DFT results

DFT-r2SCAN run on Ni₂Pd₂TiHf₂Sb₄ in P1 finished: cell parameter a = 4.081 angstrom, b = 6.776 angstrom, c-axis length = 7.618 angstrom
DFT-r2SCAN run on Cu₂NiMg₄ in R3̄m finished: cell parameter a = 4.357 angstrom, c-axis length = 21.16 angstrom
DFT-r2SCAN run on chalcopyrite AgInS2 in I-42d, V substituting for In, 1 in 10 finished: cell parameter a = 5.873 angstrom, c-axis length = 11.28 angstrom, average bond length at the dopant site (4 nearest neighbors) = 2.314 angstrom, relative variation of the volume per atom = -1.287 %
DFT-r2SCAN run on ordered Si₀.₅Sn₀.₅ in Pmm2, carbon-for-tin substitution (C_Sn) (site 4 of 6), 8.33% C doping finished: cell parameter a = 4.130 angstrom, b = 4.167 angstrom, c-axis length = 17.65 angstrom, average bond length at the dopant site (4 nearest neighbors) = 2.244 angstrom, relative variation of the volume per atom = -6.287 %
DFT-r2SCAN run on GaY₄AsS₂ in P2/m, chlorine-for-sulfur substitution (Cl_S) (site 2 of 2), substitution level 1/8 finished: cell parameter a = 7.039 angstrom, b = 3.983 angstrom, c-axis length = 7.080 angstrom, average bond length at the dopant site (6 nearest neighbors) = 2.961 angstrom, relative variation of the volume per atom = 0.574 %
DFT-r2SCAN run on Ni₅Pt₅Co₂Fe₄ in Amm2, silver-for-platinum substitution (Ag_Pt) (next to 2 Co, 4 Fe, 2 Ni and 4 Pt), substitution level 1/10 finished: cell parameter a = 3.732 angstrom, b = 7.513 angstrom, c-axis length = 14.44 angstrom, average bond length at the dopant site (12 nearest neighbors) = 2.682 angstrom, relative variation of the volume per atom = 0.322 %
DFT-r2SCAN run on cubic FeBaO₃, manganese-for-iron substitution (Mn_Fe), substitution level 1/7 (remark: doubtful: the cells may differ in a second way, such as a distortion that only some of them made, so their differences needn't come from the stated change) finished: cell parameter a = 3.953 angstrom, relative variation of the volume per atom = 1.028 %
DFT-r2SCAN run on Ga₉Cu₂Sc₃ in Immm, yttrium-for-scandium substitution (Y_Sc) (next to 12 Ga), 11.1% Y doping finished: cell parameter a = 4.020 angstrom, b = 9.760 angstrom, c-axis length = 11.81 angstrom, average bond length at the dopant site (12 nearest neighbors) = 3.093 angstrom, relative variation of the volume per atom = 0.934 %
DFT-r2SCAN run on VB₃ in C2/m finished: cell parameter a = 7.587 angstrom, b = 2.941 angstrom, c-axis length = 5.891 angstrom
DFT-r2SCAN run on scandium monosilicate (Sc₂SiO₅) in I4₁/amd finished: cell parameter a = 5.598 angstrom, c-axis length = 12.74 angstrom, crystallographic density Dx = 3.293 g/cm^3, ⟨dNN⟩ = 1.818 angstrom, average bond length from Si to its 4 closest atoms = 1.638 angstrom [lab value: Sc2SiO5 (C2/c): density 3.49 g/cm³]
DFT-PBEsol run on BaTiNiAs2, (100) film, about 12 Å thick finished: cell parameter a = 3.987 angstrom, b = 13.14 angstrom, ⟨dNN⟩ = 2.583 angstrom, distance between the outermost atomic planes = 10.27 angstrom
DFT-r2SCAN run on Y6GeTe3Se2 in C2/m finished: cell parameter a = 7.280 angstrom, b = 12.60 angstrom, c-axis length = 7.464 angstrom, crystallographic density Dx = 5.881 g/cm^3, ⟨dNN⟩ = 2.906 angstrom, average bond length from Ge to its 6 closest atoms = 2.818 angstrom
HSE06+D3 run on Sn₂ZrS₄Se₂ in C2/m finished: cell parameter a = 14.12 angstrom, b = 3.700 angstrom, c-axis length = 8.829 angstrom, crystallographic density Dx = 4.602 g/cm^3, ⟨dNN⟩ = 2.584 angstrom, β (conventional cell) = 105.8 deg
DFT-r2SCAN run on Heusler NbCo2Al in Fm-3m, Ga substituting for Al, 1 in 8 finished: cell parameter a = 5.933 angstrom, average bond length at the dopant site (8 nearest neighbors) = 2.583 angstrom, relative variation of the volume per atom = -0.076 %
DFT-r2SCAN run on LaTiO3 in R-3c, Cl substituting for O, 1 in 18 finished: cell parameter a = 5.673 angstrom, c-axis length = 13.73 angstrom, average bond length at the dopant site (2 nearest neighbors) = 2.445 angstrom, relative variation of the volume per atom = 4.408 %
DFT-r2SCAN run on PtIr₂Sc₄ in R3̄m finished: cell parameter a = 4.544 angstrom, c-axis length = 22.19 angstrom